| Formula | Space group | Case | Functional | Remark | Result | experiment |
|---|---|---|---|---|---|---|
| SnGe3AsS2Cl | Pm | - | LDA | - | V/N 22 Å³/atom | - |
| ordered Si2.25Ge0.75N4 | P1 | neutral nitrogen vacancy defect (Vac_N) (site 8 of 16), supercell size: 28 atoms, reference: pure elements | MACE-MPA-0 (machine-learned potential) | - | E_f 4.6 eV | - |
| CuPt-type In0.5Ga0.5As(11-20) | - | 8.4 Å thick film | TPSS | - | conduction band minimum below the vacuum level 3.9 eV | - |
| alpha-tin | Fd-3m | neutral vacancy (Vac_Sn), supercell size: 32 atoms, reference: pure elements | PET-MAD-S 1.6 (machine-learned potential) | - | E_f 2.0 eV | Sn (I41/amd): vacancy formation energy 0.5 eV (positron annihilation) |
| AuCu3-type Ga3Lu(111) | - | 9.6 Å thick film | PBEsol | - | E_vac − E_F 4.2 eV | - |
| indium monosulfide | P63/mmc | 2D sheet, 4 layers thick | vdW-DF-C09 | - | cleavage energy E_cl 0.4 J/m2 | - |
| ordered AlP0.6As0.4 | R3m | - | MACE-MPA-0 (machine-learned potential) | - | elastic stiffness constant C44 35.71 GPa; ν (Hill average) 0.309; hardness (Vickers, empirical estimate) 6.077 GPa; isotropic aggregate V_P 7.093 km/s; polycrystalline transverse sound velocity 3.729 km/s; Debye characteristic temperature from elastic data 445.3 K | - |
| Zr2CN(110) | P4/mmm | 11.5 Å thick film | PET-MAD-S 1.6 (machine-learned potential) | - | E_surf 1.6 J/m2 | - |
| Si3Ge2Sn(010) | Imm2 | 8.1 Å thick hydrogen-passivated film | PW91 | doubtful: it includes the strain energy of another functional's geometry | E_surf with the bulk solid and H2 molecules as reference states 0.222 J/m2 | - |
| PtSeTe | P3m1 | - | optB88-vdW | - | density of states within about 0.2 eV of the Fermi energy 0.313 states/eV per atom | - |
| HfTi2CN2 | I4mm | - | PBE | doubtful: the k-mesh, or the interpolation on it, may be too coarse | density of states within about 0.4 eV of the Fermi energy 0.316 states/eV per atom | - |
| BiNaSSe(100) | Pmn21 | 6.3 Å thick film | PBE | - | E_surf 0.2 J/m2 | - |
| Si2CGe(11-20) | P3m1 | 6.9 Å thick film | r2SCAN | - | conduction band minimum below the vacuum level 4.3 eV | - |
| V2N3 | P-3m1 | - | r2SCAN | - | calculated E_gap 0.0 eV | - |
| lithium fluoride(110) | Fm-3m | 12.9 Å thick film | SevenNet-l3i5 (machine-learned potential) | - | E_surf 0.7 J/m2 | LiF (Fm-3m): surface energy 0.34 J/m² (single crystal) |
| CrMoB2 | I41md | - | SevenNet-0 (machine-learned potential) | - | E_form -0.6 eV atom⁻¹ | - |
| hafnium nickel tin half-Heusler | - | aluminum-on-tin substitution (Al_Sn), substituted fraction x = 1/8 | PBE | - | a-axis lattice constant 6.099 Å; average bond length at the dopant site (4 nearest neighbors) 2.598 Å; atomic volume change ΔΩ/Ω_0 -0.774 % | - |
| SnSi2C3(100) | Imm2 | 9.7 Å thick film | HSE06@PBE | - | calculated minimum vertical band gap 1.369 eV | - |
| PdPtW(100) | Imm2 | 5.5 Å thick film | PBEsol | - | density of states within about 0.2 eV of the Fermi energy 0.531 states/eV per atom | - |
| silver indium telluride(11-20) | R3m | 4.7 Å thick film | PBE | - | E_vac − E_VBM 5.4 eV | - |
| NiRb2Te2(010) | Immm | 8.2 Å thick film | rev-vdW-DF2 | - | E_vac − E_VBM 3.6 eV | - |
| Ni2MgO4 | I41/a | manganese-on-nickel substitution (Mn_Ni), 12.5% Mn doping | PBEsol | - | a-axis lattice constant 5.806 Å; cell parameter along the c axis 8.215 Å; average bond length at the dopant site (6 nearest neighbors) 1.901 Å; atomic volume change ΔΩ/Ω_0 0.550 % | - |
| ordered Cd0.5Mg0.5S0.5Se0.5(11-20) | P3m1 | 6.3 Å thick film | MACE-MPA-0 (machine-learned potential) | - | E_surf 0.4 J/m2 | - |
| TaNb3N4 | Imm2 | (100) surface, 7.4 Å film | PBEsol | - | E_surf 2.9 J/m2 | - |
| PdNiSi2 | Pmc21 | (010) surface, 17.8 Å film | PBE | - | E_vac − E_F 4.3 eV | - |
| Hf3S4Se2 | C2/m | 2D sheet, 1-layer | HSE06@PBE | - | E_vac − E_VBM 6.3 eV | - |
| ordered Zr0.5Ti0.5O2(100) | C2/m | 18.2 Å thick film | LDA | doubtful: it includes the strain energy of another functional's geometry | E_surf 1.0 J/m2 | - |
| Ge3Si | P-6m2 | neutral Si vacancy, 32-atom cell | r2SCAN | - | average outward displacement of the defect's nearest neighbors -0.049 Å; max. displacement of host atoms 0.421 Å | - |
| SnGe2Si3C6 | P-62m | - | LDA | doubtful: the cell and its end members may not have kept one structure | energy of mixing ΔE_mix (reference states: GeSiC2 and SnSiC2, both in space group P-6m2) -25.61 meV/atom | - |
| AlGa2PAs2 | Imm2 | (100) surface, 6.0 Å film | HSE06@PBE | - | E_vac − E_VBM 5.7 eV | - |
| ordered Bi2S0.5Se0.5Te2 | C2/m | - | MACE-MPA-0+D3(BJ) (machine-learned potential) | without LO-TO splitting | highest Γ-point phonon frequency 198 cm⁻¹ | - |
| antimony sulfide | R-3m | 2D sheet, 1-layer | PBE+D3(BJ) | - | E_vac − E_VBM 5.8 eV | - |